Compound; Symmetry; Case; Functional; Remark; Result
rutile GeO2; P4_2/mnm, No. 136; substitutional Cr on the Ge site (Cr_Ge), charge +1, spin 1/2, about D2h symmetry, nucleus: Ge with 6 O at 1.87 to 1.96 Å, 3.46 Å from the atom with the most spin, mean of 4 alike; HSE06; the isotropic part lacks core polarization; "principal ⁷³Ge hyperfine value (smallest in size) -2.89 MHz; principal ⁷³Ge hyperfine value (middle in size) -2.90 MHz; principal ⁷³Ge hyperfine value (largest in size) -3.63 MHz"
α-quartz SiO2(10-10) at 7.6 vicinal silanol groups/nm²; -; "etch step (*O)SiF3 + HCl(g) → *OH + SiClF3(g) (HCl breaking the last Si-O back bond; once the site has reacted with 2 HF), 1.31 nm² cell"; rev-vdW-DF2//r²SCAN+rVV10; not checked against measurements; "adsorption energy before reaction (negative if bound) -0.39 eV; reaction energy (from the separated reactants to the separated products) 0.20 eV; reaction energy (from the separated reactants to the adsorbed products, before desorption) -0.02 eV; desorption energy of the gaseous product 0.22 eV"
Ti2AlC; P6_3/mmc, No. 194; diffusion of interstitial N; RPBE on rescaled r²SCAN geometries; "not checked against measurements; reaching this path from the most stable site may cost more"; "migration barrier for diffusion within the (001) plane (without zero-point energy) 1.23 eV; migration barrier for diffusion within the (001) plane (with zero-point energy from r2SCAN) 1.20 eV"
bare (010) face of beta-Ga2O3; -; "B atom (in BCl2; bonded to 2 Cl, and to 2 O of the surface) of reacted BCl3 (split into BCl2 (on Ga and O) and Cl (on Ga)), coverage 0.73 per nm²"; r²SCAN on r²SCAN+rVV10 geometries; "the surface is metastable, as it has a lower form; other products may be lower"; "Bader charge of B (ground state) 2.22 e; Bader charge of B (with the core hole, counting its charge) 1.34 e; adsorbate's gain of Bader electrons with the core hole (which overstates the charge transfer) 0.79"
gallium zinc oxide (amorphous, 5 Ga per 1 Zn); -; "O atom (bonded to 1 Ga and 2 Zn; 3.78 Å from the defect) at interstitial H (charge -1; as a hydroxyl; nearest metals Ga at 2.5 Å, Ga at 2.5 Å, Ga at 2.5 Å, Zn at 2.6 Å and Ga at 3.2 Å)"; LAK on r²SCAN geometries; "such values missed their lab check; a learned potential made the glass; metals trap two of the electrons"; quadrupole coupling C_Q of ¹⁷O 4.92 MHz
Al2O3 on GaN(0001); -; "Ga atom (bonded to 4 N at 1.84 to 1.98 Å; 3.1 Å from the defect's centre; 4.2 Å into the GaN from the interface at the N face (000-1) of GaN) at a Ga vacancy (charge -3; 4.2 Å into the GaN from the interface at the N face (000-1) of GaN) in a stack"; HSE06 ΔSCF; "atoms' shifts narrowly missed their lab check; one small model of the interface; the glass has partly ordered"; core-level Ga 2p binding-energy shift (relative to the mean line inside the GaN without the defect) -1.46 eV
W on Hf's site near the interface of monoclinic HfO2(001) on amorphous SiO2; -; 1.1 Å into the monoclinic HfO2 from interface 2, at a site bonded to 7 O; HSE06; "one site in one model; this method missed its lab check"; isotropic W-183 hyperfine coupling of the atom with the most spin (charge state -3) 34.4 MHz
surface reaction CH3F_ads → CH3_ads + F_ads on single-crystal Ir(100); -; -; harmonic transition-state theory on RPBE//rev-vdW-DF2; -; "log10 of the backward rate constant in s⁻¹ (300 °C, per site at unit coverages) -3.7; log10 of the reaction probability per collision from the gas (300 °C) -17.2"